We ran rev-vdW-DF2 on the band of the symmetric C-H stretch of CH2 bonded to C and N (2 modes per cell) at the reacting site before the step O-H* + (O)2Hf(NEtMe)2* → (O)3Hf(NEtMe)* + HNEtMe (earlier: Hf(NEtMe)4 binds at O-H and loses NEtMe as HNEtMe, then the grafted group loses NEtMe as HNEtMe to another O-H) on a-SiO$_2$ surface at a coverage of 4.1 OH/nm² (lateral cell size 1.5 nm²) (remark: not checked against measurements; one small patch, and a learned potential made the glass) and found that its surface-normal component of the infrared intensity per cell is 53 km/mol.